DFT results

At the MACE-MPA-0 (machine-learned potential) level, FeRh2Al3 (No. 123) shows a formation energy of -0.86 eV/atom. At the rVV10 level, HfVSn2S8 (No. 156) (magnetic ordering: ferromagnetic) shows a formation energy of -0.87 eV/atom. At the SCAN+rVV10 level, PbCd2Se2Te (No. 156) shows a formation energy of -0.48 eV/atom. At the SevenNet-l3i5 (machine-learned potential) level, Pb3Mg2S5 (No. 12) shows a formation energy of -0.83 eV/atom. According to r²SCAN+SOC, Bi4SeS2 (No. 166) (remark: doubtful: it includes the strain energy of another functional's geometry) has a formation energy of -0.21 eV/atom. According to PET-MAD-S 1.6 (machine-learned potential), BaCdPt (No. 129) has a formation energy of -0.67 eV/atom. At the r2SCAN level, Ga4Al3N3As4 (No. 44) shows a formation energy of -0.43 eV/atom. At the HSE06 level, BeCu2GeS4 (No. 82) shows a formation energy of -0.63 eV/atom.